Computed values

Q: What does DFT (PBEsol) give for the (010) surface plane of ordered Mg₀.₂₅Zn₀.₇₅O in Cm, No. 8 (4.9 Å thick film)?
A: The electron affinity is 3.96 eV.

Q: What does PBE+D3(BJ) give for the (11-20) surface of GaAlN2 in P3m1 (6.3 Å film)?
A: The calculated band gap is 2.29 eV.

Q: What does LAK give for a neutral tellurium vacancy (site 6 of 8) in Ge₂BiSb₃Te₈ in Pm, No. 6 (28-atom host supercell, chemical potentials taken from the elemental phases) (remark: doubtful: it includes the strain energy of another functional's geometry)?
A: The formation energy is 0.91 eV.

Task: estimate the DFT (PBE) result for the (100) surface plane of α-molybdenum digermanide (9.5 Å thick film).
Answer: work function 4.75 eV

Q: What does PET-OMat-S+D3(BJ) (machine-learned potential) give for La₃LuN₄ in Pm3̄m, No. 221?
A: The volume is 17.1 Å³ per atom.

Task: estimate the DFT (PBEsol) result for a substitutional magnesium impurity at the indium site (next to 4 Ag, 2 Cu and 6 In) in Ag₃Cu₃In₂ in Pmm2, No. 25 (doped with 25% magnesium) (remark: doubtful).
Answer: lattice constant a 2.891 Å, lattice constant b 8.878 Å, lattice constant c 4.971 Å, mean distance from the doped site to its 12 nearest neighbours 2.873 Å and change in volume per atom -3.572 %

In experiments on SiO2 (amorphous), the ionisation energy is 9.4 eV.
Task: estimate the LAK result for the (100) surface of stishovite (SiO2) in P42/mnm (6.3 Å film).
Answer: ionization potential 9.19 eV

Q: What does DFT (PBE) give for the (112̄0) surface plane of BeZnSTe in R3m, No. 160 (3.9 Å thick film)?
A: The mean distance to the nearest neighbour is 2.197 Å, the distance between the film's outermost nuclei is 2.934 Å and the shortest distance between two atoms is 2.010 Å.

Task: estimate the rev-vdW-DF2 result for hafnium at a substitutional site in bcc tungsten (1 of 32 replaced).
Answer: density of states within about 0.4 eV of the Fermi level 0.437 states/eV per atom

Task: estimate the PBE+D2 result for ordered FeAl₀.₅Ga₀.₅F₅ in C2/m, No. 12 (remark: doubtful: it includes the strain energy of another functional's geometry).
Answer: formation energy -2.59 eV per atom

Q: What does HSE06@PBE give for a sheet of In2Ga2Se3Te in Pm (2 layers)?
A: The calculated smallest direct gap is 1.612 eV.

Q: What does MACE-MPA-0 (machine-learned potential) give for PdNiGaAs in Pmn2₁, No. 31?
A: The lowest optical phonon at the zone centre (negative if imaginary) is 71.47 cm⁻¹.